First-principles data

## trigonal Ni2Al3 [P-3m1], Na diffusion by exchange with a vacancy, at an Al lattice site with a paired Al vacancy, rich limits bounded by the pure elements or by spontaneously forming vacancies, no competing compounds included
r2SCAN results
remark: this method missed its lab check; an upper bound; diffusion in real samples may be far faster
Q with thermal equilibrium vacancies (Ni-rich limit): 2.92 eV
Q with thermal equilibrium vacancies (Al-rich limit): 3.98 eV

## H-covered 4H-SiC(000-1) face (H:C = 1:1 in the top layer) after 1.0 H per nm² are replaced by F, reaction H(surface) + HF(g) → F(surface) + H2(g), 0.98 nm^2 surface supercell
rev-vdW-DF2//r2SCAN+rVV10 results
remark: r2SCAN+rVV10 missed its lab check on metals; on the hexagonally stacked one of this polytype's two terraces
ΔEr averaged over coverage from 0 to this value: 1.26 eV

## SiH3CH3* → SiH2CH3* + H* reaction on dmap-precovered (1.9 dmap/nm²) NiSi(111) with Ni/Si termination, 1.54 nm² cell, dmap: 1-dimethylamino-2-propoxide
rev-vdW-DF2 results
remark: not checked against measurements; an adsorbed state may be short-lived; the layer rearranges into a lower form than its reference; the layer has a lower arrangement that the search missed
ΔE_rxn (species adsorbed separately): -1.19 eV

## a free-standing (011) film of 8 cation layers cut from polar orthorhombic (Pca21) Hf0.5Zr0.5O2, polar axis c, Hf and Zr in alternate planes, with 1 × (O added as a peroxide) on each face per 37 Å² cell, faces named by its polarization as cut
LDA on r2SCAN+rVV10 geometries results
remark: not checked against measurements; the film left that phase as it relaxed, and what it became depends on the search; the bare film is only metastable
ΔE_rxn for bare film + O2 → surface peroxide, per O added (negative if exothermic): -1.148 eV

## argutite (germanium(IV) oxide), Pt(i)
r2SCAN results
distance between Pt and its nearest neighbor O in the +4 charge state: 1.93 Å
distance between Pt and its nearest neighbor O in the +3 charge state: 1.93 Å
distance between Pt and its nearest neighbor O in the +2 charge state: 1.90 Å
distance between Pt and its nearest neighbor O in the +1 charge state: 1.94 Å
distance between Pt and its nearest neighbor O in the 0 charge state: 1.92 Å

## slab of Ge(110) whose top-layer atoms are each capped with one H, etch step (*Ge)(*GeH)2Ge(CH3) + H2O(g) → (*Ge)(*GeH)Ge(CH3)(OH) + *GeH2 (H2O breaking the Ge-Ge chain bond), supercell cross-section 1.36 nm²
HSE06-D3(BJ)//r2SCAN+rVV10 with a ωB97M-V cluster correction results
remark: r2SCAN+rVV10 missed its lab check on barriers; a higher saddle may lie on the way; the saddle covers only part of the step
E_act (adsorbed reactants → TS): 2.52 eV
TS energy relative to isolated reactants: 2.35 eV
reverse activation energy: 0.90 eV

## amorphous In-Ga oxide (In:Ga = 1:2), Ga atom (bonded to 4 O at 1.81 to 1.86 Å), defect-free, quenched sample 8
LAK on r2SCAN geometries results
remark: such values missed their lab check; a learned potential made the glass
C_Q(⁷¹Ga): 13.9 MHz

## interstitial H near the Al2O3/In-terminated InAs(001) interface, 0.1 Å into the amorphous Al2O3 from interface 2, the lower cation-terminated (001) face of InAs against Al2O3, bonded to 1 O at charge +1, bonded to 1 O at charge -1
HSE06 results
remark: one site in one model; one charge is only metastable; includes a wider rearrangement of the stack; the H stays a proton, with its electrons on the stack's own atoms; a charge may be bound only by the small cell; an unsure charge correction; this method missed its lab check
vertical trap level above EV of InAs, charge state -1 → 0: 0.37 eV
reorganization energy in the final charge state, q = -1 → 0: 0.39 eV
configuration coordinate displacement ΔQ for the 0/-1 transition: 5.1 amu^½ Å

## alpha-quartz silicon(IV) oxide [P3221], nearest-neighbor Mg(Si)–S(O) pair, minimum-energy configuration at every charge state
DD-r2SCAN results
remark: not checked against measurements
trace of the relaxation volume tensor for q = -2, EF at the VBM: 37.8 Å^3
relaxation volume in charge state -2 with the Fermi level at the conduction band minimum: -3.5 Å^3
change in formation energy per unit tensile biaxial strain in the (001) plane for charge state -2 with the Fermi level at the valence band maximum: -179 meV/%
dE_f/dε for uniaxial stress ∥ [100] (ε > 0 in tension, q = -2, EF = E_VBM, min. over orientations): -122 meV/%
max. dE_f/dε over orientations (uniaxial stress ∥ [100], tensile ε > 0, q = -2, EF = E_VBM): -19 meV/%

## rearranged form of amorphous Al2O3 with F, recoil ejection of O from the surface, kick along the outward normal to the O atom, which has 3 O-Al bonds to the surface and lies 1.41 Å below the highest atom, 1.11 nm² cell at 0 K
RPBE on r2SCAN geometries results
remark: not checked against measurements; a learned potential made the glass
E_removal (neutral O to infinite separation, unrelaxed): 9.15 eV

## amorphous multicomponent oxide with In, Ga and Zn cations in a mole ratio of 2:3:1, O atom (bonded to 2 In, 1 Ga and 1 Zn; 3.64 Å from the defect) at interstitial H (charge -1; as a hydroxyl; nearest metals Zn at 2.4 Å, In at 2.5 Å, In at 2.5 Å, Ga at 2.7 Å and Ga at 2.7 Å)
LAK on r2SCAN geometries results
remark: such values missed their lab check; a learned potential made the glass; metals trap two of the electrons, and in HSE06 such forms are almost never as stable as charge +1
oxygen-17 quadrupolar coupling C_Q: -2.51 MHz

## WCl5 on the unpassivated (111) face of bixbyite-phase In2O3, coverage 0.56 per nm², reacted: split into WCl4 (on In and O) and Cl (on In), 1 W-Cl bond opened
RPBE-D3//r2SCAN+rVV10 results
remark: not checked against measurements; other products may be lower
reactive adsorption energy from the gas (negative if exothermic): -2.92 eV

## amorphous GaZnO_x (Ga/Zn = 5/1), O atom (bonded to 2 Ga and 1 Zn; 2.53 Å from the defect) at an O vacancy holding two H (charge 0; as two H on metals; the missing O was bonded to 2 Ga and 1 Zn; nearest metals Ga at 1.7 Å, Ga at 1.9 Å, Zn at 2.0 Å, Ga at 3.0 Å and Ga at 3.2 Å)
LAK on r2SCAN geometries results
remark: such values missed their lab check; a learned potential made the glass
oxygen-17 quadrupolar coupling C_Q: -2.04 MHz

## bixbyite scandium sesquioxide, N(O), charge +2, C1 symmetry, local vibrational mode: the only one, mainly a stretch of O-N
HSE06 at r2SCAN's lattice results
remark: its lab check passed, but had no case like this
harmonic frequency ω: 1120 cm-1

## reaction H2O* → OH* + H* on Si-terminated IrSi(011) (axes b < a < c) precovered with 5.1 OH per nm², cell cross-section 1.57 nm^2
harmonic transition-state theory on RPBE//rev-vdW-DF2 results
remark: the layer rearranges into a higher form than its reference, and a lower one may exist
log10 kb (s⁻¹ per site, unit coverages) at 300 °C: 5.7

## bulk ScF3 crystal [Pm-3m], etch reaction ScF3(s) + 2 Hdmae(g) → ScF(dmae)2(g) + 2 HF(g) (dmae = 2-dimethylaminoethoxide)
HSE06-D3(BJ)//r2SCAN+rVV10 results
remark: only r2SCAN+rVV10 has a lab check's verdict
overall reaction energy per removed atom: 3.11 eV

## gas-phase protolysis Pt(acac)2 + (CH3)2NNH2 → Pt(CH3N(CH3)NH)(acac) + Hacac, Hacac: acetylacetone (enol), acac: acetylacetonate
ωB97X-D3(BJ) results
Pt–O bond distance (reacting bond, first reactant): 1.99 Å
Mayer bond order in reactant 1 of the Pt–O bond involved in the reaction: 1.21
Hirshfeld charge of Pt in the first reactant: 0.34 e
H–N bond length (reacting bond, second reactant): 1.01 Å
MBO of the reacting H–N bond in reactant 2: 0.99

## amorphous In-Ga-Zn oxide (In:Ga:Zn = 4:1:1), O atom (neighbours In at 2.03 Å (which has 4 O), Zn at 2.07 Å (5 O), In at 2.08 Å (5 O); 2.81 Å from the defect) at an O vacancy (charge 0; the missing O was bonded to 4 In; nearest metals In at 2.0 Å, In at 2.1 Å, In at 2.5 Å, In at 2.7 Å and Ga at 3.4 Å), 1 eV broadening, energy scale calibrated to ZnO's measured peak
r2SCAN with a full core hole results
remark: such values missed their lab check; a learned potential made the glass
X-ray absorption onset E_onset at the O K edge (0.25 Mb criterion): 530.71 eV
intensity-weighted mean energy of the O K-edge absorption (528–548 eV): 538.33 eV
1st peak energy in O K-XANES (of 2 peaks): 534.0 eV
O K-edge XAS peak position (peak 2 of 2): 542.2 eV

## the aqueous cleavage of the In-As bond of In(OH)2(H2O)-AsH2 (a cluster model of InAs) by water, no further explicit waters, etchant at 1 mol/L, hydrolysis
ωB97M-V/SMD//B3LYP-D4 results
remark: this method missed its lab check; the metal has fewer neighbors than in many solids, so may react far more easily than its film; the metal may hold too few waters; ωB97M-V's barriers on metals are below measured ones
electronic part (gas phase) of the Gibbs activation barrier at 25 °C: 89.7 kJ mol⁻¹
continuum solvation contribution to the Gibbs energy of activation at 25 °C: 4.9 kJ mol⁻¹
contribution of the zero-point energy change to the free energy of activation at 25 °C: -5.6 kJ mol⁻¹
thermal contribution to the activation enthalpy (excluding zero-point energy) at 25 °C: -4.6 kJ mol⁻¹
activation entropy term −TΔS‡ at 25 °C: 32.5 kJ mol⁻¹

## additional Sb atom dissolved in a-SiC:H (42% H), q = 0, average of the lowest-energy sites of the cells
r2SCAN+rVV10 on r2SCAN geometries results
remark: not checked against measurements; the glass is a bond-switching model
E_sol vs. bulk Sb: 1.63 eV
formation energy with μ_Sb set to the energy of an isolated Sb atom: -1.16 eV

## hydroxyl-terminated hexagonal La2O3(0001) with a surface OH density of 10.0 nm⁻², C atom (in C8H20N2OTa; bonded to 2 H, N and C; one of 2 alike) of the adsorbed product of the step O-Ta(NtBu)(NEt2)2* + H2O → O-Ta(NtBu)(NEt2)(OH)* + HNEt2 (earlier: Ta(NtBu)(NEt2)3 binds at O-H and loses NEt2 as HNEt2), surface coverage 0.83 nm⁻²
r2SCAN ΔSCF on r2SCAN+rVV10 geometries results
remark: its lab check passed, but had no case like this; one of several forms of this termination; the surface is metastable, as it has a lower form; the product may have lower forms; a little less sure, as it converged slowly
C 1s binding energy (referenced to the vacuum level of the adsorbate-free surface, calibrated to one measured line): 289.40 eV

## InGaZnO4 [P2/m], Tc replacing Ga, Ga and Zn ordered in rows, charge +1, spin 3/2, about Cs symmetry, nucleus: In with 6 O at 2.15 to 2.32 Å, 3.72 Å from the atom with the most spin
DD-PBE0 on HSE06 geometries results
remark: the isotropic part lacks core polarization
¹¹⁵In isotropic hyperfine constant: 11.6 MHz
axial component of the ¹¹⁵In hyperfine tensor, (A∥ − a_iso)/2: 1.21 MHz

## B1 magnesium monoxide, nearest-neighbor N(O)–V(Mg) pair, charge 0, spin 1/2, about Cs symmetry, nucleus: N with 1 O at 1.42 Å and 3 Mg at 2.10 to 2.21 Å, part of the defect and with the most spin
r2SCAN on HSE06 geometries results
remark: this charge is never the stable one; in a test radical the isotropic part was over 25% off the all-electron value
isotropic part of the nitrogen-14 hyperfine tensor: 54.9 MHz
nitrogen-14 anisotropic hyperfine parameter (A∥ − a)/2: 35.7 MHz

## LiTaO3 [R3c], LiNbO3-type structure, in biaxial tension in (0001), equal strains in the plane, free along its normal
RPBE results
remark: not checked against measurements; the structure may change to another form before the highest stress; the functionals may not fail in the same way; in r2SCAN an instability sets in before the peak
theoretical strength σth under biaxial loading (first maximum of true stress vs. strain): 20.5 GPa
biaxial engineering strain ε_peak corresponding to the peak stress: 20 %